Computed values

formula & functional & remark & result \\
\hline
Al adatom on W(110) & r2SCAN+rVV10 & this method missed its lab check on barriers & lowest-barrier direction's hop activation energy 0.598 eV \\
single Mo adatom on the Cu_0.75Ag_0.25 top layer of Cu(111) & GGA-PBEsol & not checked against measurements; the added element's arrangement is assumed & lowest-barrier direction's hop activation energy 0.398 eV \\
a single Mo adatom on Ru(0001) with Sb in a quarter of its top layer & r2SCAN+rVV10 & not checked against measurements; the program warned about an electronic state; the slab's magnetism may be an artefact; the added element's arrangement is assumed & lowest-barrier direction's hop activation energy 1.109 eV; E_exch, barrier for swapping with a top-layer atom 0.924 eV \\
a single Ru adatom on Ta(110) & r2SCAN+rVV10 & this method missed its lab check on barriers & lowest-barrier direction's hop activation energy 0.676 eV \\
Cu adatom on Mo(100) & r2SCAN+rVV10 & this method missed its lab check on barriers; the slab's magnetism may be an artefact & lowest-barrier direction's hop activation energy 0.767 eV; adatom migration barrier for hopping in the second most favourable direction 0.798 eV \\